DFT results

| compound | system | theory | remark | result |
|---|---|---|---|---|
| AlN (10-10) surface, bare before adsorption, with 19.4 × 10¹⁴ F atoms/cm² adsorbed | reaction F(g) → F(surface), 0.93 nm² supercell | RPBE//r2SCAN+rVV10 | not checked against measurements; a rebuilt layer, which a real surface needn't reach | mean reaction energy (from zero up to this coverage) -4.40 eV |
| hydroxylated (-111) surface of monoclinic HfO2 (2.3 μ1-OH and 2.3 bridging OH per nm²) with 6.1 HCl per nm² adsorbed | reaction HCl(g) → HCl(surface, split or whole), 1.31 nm² supercell | r2SCAN+rVV10 | not checked against measurements | mean reaction energy (from zero up to this coverage) -1.35 eV; mean reaction energy (from 4.6 per nm² up to this coverage) -0.47 eV |
| (10-10) face of beta-Si3N4, initially unpassivated, after 0.8 N per square nanometer are each substituted with 3 F | reaction N(surface) + 3/2 F2(g) → 3 F(surface) + 1/2 N2(g), 1.32 nm² supercell | RPBE//r2SCAN+rVV10 | not checked against measurements; a rebuilt layer, which a real surface needn't reach | mean reaction energy (from zero up to this coverage) -15.87 eV |
| Si(111):Cl (one Cl per top Si atom) after 7.8 nm⁻² of the Cl is displaced by F | reaction Cl(surface) + HF(g) → F(surface) + HCl(g), 1.15 nm² supercell | RPBE//r2SCAN+rVV10 | r2SCAN+rVV10 missed its lab check on metals | mean reaction energy (from zero up to this coverage) -0.27 eV; mean reaction energy (from 5.2 per nm² up to this coverage) -0.21 eV |